{"formula": "4H-silicon carbide", "case": "boron substitutional on silicon neighboring a gallium substitutional on silicon (B_Si–Ga_Si), 4H polytype, charge 0, C1 symmetry, atom: the defect's B, with 3 C as neighbours", "xc": "DFT-r2SCAN", "maximum eigenvalue of the atom's 3×3 on-site Hessian block (all other atoms frozen) [eV/Å²]": 20.4, "on-site IFC (intermediate axis, other atoms fixed) [eV/Å²]": 17.4, "minimum principal value of the onsite force-constant tensor Φ_ii (all other atoms clamped) [eV/Å²]": 7.09}
{"formula": "(Mg, Mo)-codoped w-AlN with Mg on 6.25% and Mo on 2.08% of cation sites", "case": "stress-free, one quasi-random Al44Mg3MoN48 cell, uniform polarization reversal through the layered hexagonal structure", "xc": "DFT-PBEsol", "remark": "the same calculation in r2SCAN+rVV10 missed its lab check; real films switch at far lower fields", "intrinsic E_c from the steepest slope of the path (forward) [MV/cm]": 21.7, "intrinsic coercive field from the maximum slope of the switching path, backward [MV/cm]": 22.9}
{"formula": "clean (2×2)-reconstructed AlN(000-1) with aluminum adatoms", "case": "reaction N2H4(g) → N2H3* + H* (dissociative adsorption; N2H3 goes to the Al adatom and H to the N rest atom) at an adatom and the nearest rest atom (bare Al and bare N), 1.00 nm² cell", "xc": "rev-vdW-DF2//r2SCAN+rVV10", "remark": "r2SCAN+rVV10 missed its lab check on barriers", "barrier height referenced to the adsorbed state [eV]": 0.46, "saddle-point energy relative to the separated reactants [eV]": -1.56, "reverse barrier [eV]": 1.37}
{"formula": "gas-phase dissociative electron attachment e⁻ + TeMe(OSiMe3) → Te(OSiMe3)⁻ + CH3", "xc": "PBE0-D3(BJ)//ωB97X-D3(BJ)", "remark": "not checked against measurements", "0 K thermochemical threshold energy [eV]": 0.29}
{"formula": "polar orthorhombic (Pca21) HfO2 with Sc on 12.5% of the cation sites and Mo on 6.25% of the cation sites", "case": "stress-free, one quasi-random Hf26Sc4Mo2O64 cell, single domain, axis 1 the long one and 3 along the polarization as counted from fluorite", "xc": "DFT-PBEsol", "remark": "not checked against measurements", "piezo coefficient d33 [pm/V]": -2.2, "piezo coefficient d31 [pm/V]": -5.5, "piezo coefficient d32 [pm/V]": -2.2, "piezo coefficient d15 [pm/V]": -5.5, "piezo coefficient d24 [pm/V]": 7.7, "substrate-clamped piezoelectric response d33,f along c [pm/V]": -4.31}
{"formula": "restructured C54 TiSi2(001) with 11.5 I nm⁻² adsorbed on the initially bare surface", "case": "reaction 1/2 I2(g) → I(surface), 1.57 nm² cell", "xc": "r2SCAN+rVV10", "remark": "not checked against measurements; a rebuilt layer, which a real surface needn't reach", "mean reaction energy between zero coverage and this coverage [eV]": -1.28, "mean differential reaction energy over the coverage step from 7.7 per nm² to this coverage [eV]": -0.61}
{"formula": "clean rutile GeO2(110) surface", "case": "etch step CH3Cl(g) → CH3 (on 1 O) + Cl (on 1 Ge) (CH3Cl breaking its C-Cl bond), 1.07 nm² cell", "xc": "r2SCAN+rVV10", "remark": "sensitive to the slab's thickness", "ZPE correction to the activation energy from the adsorbed state [eV]": -0.06, "ΔE_ZPE of the transition state vs. separated reactants [eV]": -0.02, "zero-point energy term in the adsorption energy of the pre-reaction complex [eV]": 0.04, "zero-point energy difference, product minus isolated reactants [eV]": 0.08}
{"formula": "ordered GeSe0.75S0.25", "sg": "P-1", "case": "iodine substitutional on sulfur (I_S), an ordered alloy", "xc": "DFT-HSE06", "d_min(I–Ge), q = +1 [Å]": 2.81, "I off-site displacement, q = +1 [Å]": 0.06}
{"formula": "bare (010) β-Ga2O3", "case": "surface O atom (bonded to 2 Ga, and to Hf of the adsorbate; 0.1 Å below the adsorbate-free surface's top heavy atom; one of 2 alike) beside intact adsorbed HfCp(NMe2)3, coverage 0.73 per nm²", "xc": "r2SCAN ΔSCF on r2SCAN+rVV10 geometries", "remark": "its lab check passed, but had no case like this; the surface is metastable, as it has a lower form; partly dissociated, with a bond stretched by over 18%; a bond of the surface opens", "O 1s binding energy (referenced to the vacuum level of the adsorbate-free surface, calibrated to one measured line) [eV]": 536.43, "O 1s relative binding energy (substrate line set to zero) [eV]": 0.09, "O 1s initial-state shift vs. the substrate line [eV]": 0.28, "core-hole screening contribution to the O 1s BE shift relative to the substrate signal [eV]": -0.19}
{"formula": "amorphous ternary oxide containing indium and gallium in a mole ratio of 3 to 1", "case": "O atom (bonded to 3 In; 3.09 Å from the defect) at an O vacancy holding two H (charge +2; as one H on metal and a hydroxyl; the missing O was bonded to 4 In; nearest metals In at 2.2 Å, In at 2.2 Å, In at 2.2 Å, In at 2.7 Å and In at 3.8 Å)", "xc": "DFT-r2SCAN", "remark": "such values missed their lab check; a learned potential made the glass", "C_Q (e²qQ/h) of ¹⁷O [MHz]": 4.28, "quadrupolar asymmetry parameter η_Q": 0.22}
{"formula": "baddeleyite (zirconium dioxide)", "case": "aluminum substitutional on zirconium neighboring a calcium substitutional on zirconium (Al_Zr–Ca_Zr), charge -3", "xc": "DFT-r2SCAN", "remark": "such values missed their lab check", "O 1s binding energy shift from the defect-free crystal in the initial-state approximation, for one atom 3.1 Å from the defect centre (highest value of 3 site types at this distance) [eV]": -0.66, "initial-state ΔBE(O 1s) vs. defect-free crystal (single atom at r = 3.2 Å from defect center) [eV]": -0.92, "initial-state ΔBE(O 1s) vs. defect-free crystal (single atom at r = 3.4 Å from defect center) [eV]": -1.29, "initial-state ΔBE(O 1s) vs. defect-free crystal (single atom at r = 3.5 Å from defect center) [eV]": -0.71, "initial-state ΔBE(O 1s) vs. defect-free crystal (single atom at r = 3.9 Å from defect center) [eV]": -0.50, "initial-state ΔBE(O 1s) vs. defect-free crystal (single atom at r = 4.0 Å from defect center) [eV]": -0.81}
{"formula": "adsorbed CC(O)CHC(C)O → adsorbed CCCHC(C)O + adsorbed O on η2-CuAl(001) with Al/Cu termination, lattice axes labelled so that b < c < a", "xc": "optB88-vdW//rev-vdW-DF2", "remark": "the same calculation in rev-vdW-DF2 missed its lab check; the surface itself rearranges", "transition-state energy relative to the adsorbed reactant [eV]": 0.77}
{"formula": "product complex (PC) for the ligand exchange InHF2(g) + SiH4(g) → InH2F(g) + SiH3F(g)", "case": "singlet", "xc": "ωB97M-V//ωB97X-D3(BJ)", "remark": "not checked against measurements", "relative enthalpy at 298 K (vs. separated reactants) [kJ mol⁻¹]": -115.8}
{"formula": "(Sr, Ti)-codoped w-AlN with Sr on 12.5% and Ti on 12.5% of cation sites", "case": "stress-free, one quasi-random Al36Sr6Ti6N48 cell, uniform polarization reversal through the layered hexagonal structure", "xc": "DFT-r2SCAN", "remark": "not checked against measurements", "ferroelectric switching barrier [meV per formula unit]": 224.9, "energy difference between the reversed and initial states at fixed dopant positions [meV per formula unit]": -4.4, "spontaneous polarization P_s (half the switched charge along c) [μC cm⁻²]": 122.8}
{"formula": "pristine amorphous InGaZnO4", "case": "band of the antisymmetric C-H stretch of CH3 bonded to Ga (2 modes per cell) at the reacting site before the step AlMe2* → AlMe* + Me* (earlier: AlMe3 monomer dissociates at its bond to Me), 1.2 nm² cell", "xc": "rev-vdW-DF2", "remark": "such values missed their lab check in r2SCAN+rVV10; one small patch, and a learned potential made the glass", "intensity-weighted harmonic frequency ΣI_iω_i/ΣI_i [cm-1]": 3042}
{"formula": "cubic gallium antimonide", "case": "strontium substitutional on gallium (Sr_Ga)", "xc": "DD-RSH-CAM", "remark": "this method missed its lab check", "max. stable charge state q [e]": 1, "q_min (lowest stable charge state) [e]": -1}
{"formula": "amorphous phase of In-Ga-Zn-O with 10:1:1 cation stoichiometry", "case": "O atom (bonded to 2 In and 1 Ga; 1.98 Å from the defect) at interstitial H (charge +1; as a hydroxyl; nearest metals In at 2.6 Å, Ga at 2.7 Å, In at 2.7 Å, In at 3.3 Å and In at 3.4 Å)", "xc": "HSE06 on r2SCAN geometries", "remark": "such values missed their lab check; a learned potential made the glass; includes a lasting rearrangement of the glass", "C_Q (e²qQ/h) of ¹⁷O [MHz]": 3.67}
{"formula": "Ta3N5", "sg": "Cmcm", "case": "Mn on Ta's site, on the 8f site with 6 N neighbours at a mean 2.09 Å", "xc": "DFT-HSE06", "remark": "a lower state may be missing; less sure for a partly filled d or f shell; this method missed its lab check", "charge-state transition level (2-/1-) referenced to the VBM [eV]": 1.38, "charge-state transition level (2-/1-) under the CBM [eV]": 0.89}
{"formula": "(0001) surface of β-Si3N4 bearing 6.0 NH2 and 6.0 NH per square nanometer", "case": "band of the C-C stretch of CH3 bonded to C (mixed with the rock of CH3 bonded to C; skeletal bend at C bonded to three C and N; the highest in wavenumber of 3 such; 4 modes per cell) at the reacting site after the step N-H* + Mo(NtBu)2(NMe2)2 → N-Mo(NtBu)2(NMe2)* + HNMe2, 1.5 nm² cell", "xc": "r2SCAN+rVV10", "remark": "such values missed their lab check in r2SCAN+rVV10; the product may have lower forms", "intensity-weighted harmonic frequency ΣI_iω_i/ΣI_i [cm-1]": 1227, "harmonic wavenumber ν̃ of the deuterated analogue (D instead of H) [cm-1]": 1192}
{"formula": "an O vacancy near the interface of SiO2 on the polar faces of 4H-SiC (model 3)", "case": "0.6 Å into the amorphous SiO2 from interface 2, the C face, (000-1), of 4H-SiC against SiO2, total charge 0, reaction: Si-C + HF → Si-F + H-C", "xc": "RPBE", "remark": "one path at one site in one model; may include a change elsewhere in the stack; not checked against measurements", "relative energy of the initial state (zero: separated neutral site and HF gas molecule) [eV]": 0.40, "energy of the transition state with respect to the neutral site plus free HF [eV]": 2.98, "energy of the reaction-path end point relative to the neutral site and HF at infinite separation [eV]": -0.31}
{"formula": "CH3CH(CH2)CH3 ligand loss, Al(CH3CH(CH2)CH3)2(C5H5)(ads) → Al(CH3CH(CH2)CH3)(C5H5)(ads) + CH3CH(CH2)CH3(ads), on the Al-terminated Ni2Al3(10-11) surface", "xc": "r2SCAN+rVV10//rev-vdW-DF2", "remark": "this method puts whole depositions too far uphill; an adsorbate's ring lies on the surface, and has nearly left its metal", "energy change of the surface reaction, each species adsorbed on its own [eV]": -0.35}
{"formula": "reaction MoH2Cp2* → MoHCp2* + H* on Mo(110) precovered with 1.1 (Cp) per nm²", "case": "1.75 nm² cell", "xc": "r2SCAN+rVV10//rev-vdW-DF2", "remark": "the same calculation in rev-vdW-DF2 missed its lab check on clean surfaces' barriers; an adsorbate's ring lies on the surface, and has nearly left its metal; it may split as it lands", "transition-state energy relative to the adsorbed reactant [eV]": 0.15}
{"formula": "monoclinic HfO2", "sg": "P21/c", "case": "Nb on Hf's site next to Si on Hf's site, charge 0, spin 1/2, about C1 symmetry, nucleus: Hf with 7 O at 2.09 to 2.25 Å, 3.44 Å from the atom with the most spin", "xc": "PBEsol on HSE06 geometries", "spin density integrated over the atom's Voronoi cell [electrons]": 0.013}
{"formula": "H migration toward the Co/Si-terminated (100) face of CoSi from just beneath it", "case": "the most weakly bound atom of an adsorbed layer of 10.3 H atoms/nm² (8 per cell), with the others left on the surface, from its most stable site 2.15 to 4.3 Å deep to that up to 2.15 Å deep", "xc": "RPBE on rescaled rev-vdW-DF2 geometries", "remark": "not checked against measurements; metastable, as a structure with two adatoms bonded lies lower; a lower minimum on the inner side makes the barrier from there higher; not the effective barrier, as the route passes a lower minimum that would trap the atom", "transition-state energy relative to the initial state, excluding zero-point energy [eV]": 0.38}